BiTl2YSe4 (P2/m, no. 10) | DFT (r2SCAN) | static dielectric constant ε_0 47
ordered Ga0.75In0.25As0.25Sb0.5P0.25 (Pm, no. 6) | DFT (r2SCAN) | mass per unit volume 5.300 g cm⁻³ | mean nearest-neighbor separation 2.489 angstrom | a-axis length 5.956 angstrom | b 4.206 angstrom | length of lattice vector c 8.422 angstrom | lattice angle β of the conventional cell 90.14 degrees
ZnSiSb2 (I-42d, no. 122) | DFT (PBEsol) | elastic Debye temperature θ_D 274.8 K
Zn3RuPt2Zr3 (P-62m, no. 189) | PET-OMAD-S (machine-learned potential) (remark: without LO-TO splitting) | highest-frequency Γ mode without LO–TO splitting 225 cm⁻¹
Si2N2O (Cmc21), +2.25% shear strain between [001] and [100] | DFT (PBEsol) | wavenumber of the lowest-lying optical phonon at the Brillouin zone centre (negative if imaginary) 177.7 cm⁻¹ | mean clamped-ion dielectric constant 3.406 | directionally averaged long-wavelength refractive index 1.845 [experiment: unstrained Si2N2O (sinoite, Cmc21): refractive index 1.74 (at 589 nm, least principal value)]
CsMgSbBr6 (P312), at 3 GPa | DFT (r2SCAN) | volume change -16.81 %
HgRb2GeSe4 (I-42m, no. 121) | r2SCAN+SOC | volume per atom 30 Å3/atom
Ga2BaSe2Te2 (Cccm, no. 66) | hybrid DFT (HSE06) | calculated direct gap E_g,dir 1.987 eV